According to GGA-PBEsol, TiNb2Al9 in Fmmm, no. 69 (at 7.5 gigapascals) has a density of electronic states g(E) within roughly 0.4 eV on either side of the Fermi level of 0.274 states/eV per atom.
At the MS2 level, Ag3Co4Si4 in I-43m shows a density of electronic states g(E) within roughly 0.4 eV on either side of the Fermi level of 0.449 states/eV per atom.
At the SOGGA11 level, Ti6Nb2VZn3 in Cmmm, no. 65 shows a density of electronic states g(E) within roughly 0.4 eV on either side of the Fermi level of 1.378 states/eV per atom.
According to GGA-PBEsol, RuPtAl2 in P4/mmm (remark: doubtful: it relaxed to a cell whose proportions differ from the given one's by over 8%) has a density of electronic states g(E) within roughly 0.4 eV on either side of the Fermi level of 0.201 states/eV per atom, a highest Gamma-point phonon wavenumber of the calculated cell of 352.1 1/cm and an energy of mixing ΔE_mix (reference states: RuAl and PtAl, both in space group Pm-3m) of -144.6 meV per atom.
According to r²SCAN, Al4AsS3 in I4/mmm has a density of electronic states g(E) within roughly 0.4 eV on either side of the Fermi level of 0.302 states/eV per atom and a highest Gamma-point phonon wavenumber of the calculated cell of 277.5 1/cm.
According to EV93, Ga2Sb4N3As3 in Pmm2 has a density of electronic states g(E) within roughly 0.4 eV on either side of the Fermi level of 0.257 states/eV per atom.
According to WC, HfCoPt2 in P4/mmm, no. 123 has a density of electronic states g(E) within roughly 0.4 eV on either side of the Fermi level of 0.610 states/eV per atom, a spin polarisation near the Fermi level of -56.45 % and a maximum local spin moment of 0.876 μB.
According to optB88-vdW, Mg3Pd6Ag2Au in C2/m has a density of electronic states g(E) within roughly 0.4 eV on either side of the Fermi level of 0.378 states/eV per atom.
At the MS0 level, L12 CrPd3 in Pm-3m, no. 221 (-0.5% uniaxial strain parallel to [001]) shows a density of electronic states g(E) within roughly 0.4 eV on either side of the Fermi level of 1.036 states/eV per atom, a maximum local spin moment of 3.349 μB, a strain energy per atom of 0.104 meV per atom and a uniaxial stress σ (positive in tension) of -0.574 GPa.
At the HSE level, Cu3Sn in Immm shows a density of electronic states g(E) within roughly 0.4 eV on either side of the Fermi level of 0.193 states/eV per atom.
According to r²SCAN, Rh8CoNi in P2/m, no. 10 has a density of electronic states g(E) within roughly 0.4 eV on either side of the Fermi level of 1.242 states/eV per atom, a spin polarisation near the Fermi level of -6.92 % and a maximum local spin moment of 2.177 μB.
At the r2SCAN+D3(BJ) level, RuSn2 in I4/mcm shows a density of electronic states g(E) within roughly 0.4 eV on either side of the Fermi level of 0.582 states/eV per atom.
At the LDA level, Sr2Rh3Zn in R-3m, no. 166 shows a density of electronic states g(E) within roughly 0.4 eV on either side of the Fermi level of 0.928 states/eV per atom.
At the GGA-PBEsol level, InGeSb in P3m1 shows a density of electronic states g(E) within roughly 0.4 eV on either side of the Fermi level of 0.359 states/eV per atom and a highest Gamma-point phonon wavenumber of the calculated cell of 165.2 1/cm.
According to r2SCAN+rVV10, alpha-Ti3C2Al has a density of electronic states g(E) within roughly 0.4 eV on either side of the Fermi level of 0.291 states/eV per atom.
At the rVV10 level, Sr3Ca3Pt3Ag2Au in C2, no. 5 (+2.4% biaxial strain in (100), no Poisson relaxation) shows a density of electronic states g(E) within roughly 0.4 eV on either side of the Fermi level of 0.417 states/eV per atom.
At the SOGGA level, TaNb3AsP3 in Cm, no. 8 shows a density of electronic states g(E) within roughly 0.4 eV on either side of the Fermi level of 0.226 states/eV per atom and an energy of mixing ΔE_mix (reference states: Nb4AsP3 and Ta4AsP3, both in space group Cm) of -0.037 meV per atom.
According to r2SCAN+SOC, ZnCd3Zr4Bi4 in I4mm, no. 107 has a density of electronic states g(E) within roughly 0.4 eV on either side of the Fermi level of 0.469 states/eV per atom.
According to HSE, CaZn2AlGa in F222 has a density of electronic states g(E) within roughly 0.4 eV on either side of the Fermi level of 0.301 states/eV per atom, a highest Gamma-point phonon wavenumber of the calculated cell of 261.9 1/cm and an energy of mixing ΔE_mix (reference states: CaZn2Al2 and CaZn2Ga2, both in space group I4/mmm) of -2.150 meV per atom.
At the GGA-PBEsol level, Na2N2Cl in C2/m, no. 12 shows a density of electronic states g(E) within roughly 0.4 eV on either side of the Fermi level of 0.413 states/eV per atom and a highest Gamma-point phonon wavenumber of the calculated cell of 1882 1/cm.
At the HSE level, MgPtCu2 in P4/mmm, no. 123 shows a density of electronic states g(E) within roughly 0.4 eV on either side of the Fermi level of 0.188 states/eV per atom and a highest Gamma-point phonon wavenumber of the calculated cell of 306.5 1/cm.
According to GGA-PBEsol, CoNi2Ru in I4/mmm has a density of electronic states g(E) within roughly 0.4 eV on either side of the Fermi level of 1.669 states/eV per atom, a Voigt–Reuss–Hill shear modulus of 131.6 GPa, an isotropic Young's modulus in the Voigt–Reuss–Hill (VRH) scheme of 340.4 GPa, a highest Gamma-point phonon wavenumber of the calculated cell of 279.2 1/cm, a Poisson's ratio (Hill) of 0.293 and a longitudinal sound velocity vl (polycrystalline) of 6.560 km/s.
According to LDA, Cu2AlS3 in Cm, no. 8 has a density of electronic states g(E) within roughly 0.4 eV on either side of the Fermi level of 0.526 states/eV per atom.
At the AM05 level, BaMgPdCd in Cm shows a density of electronic states g(E) within roughly 0.4 eV on either side of the Fermi level of 0.566 states/eV per atom.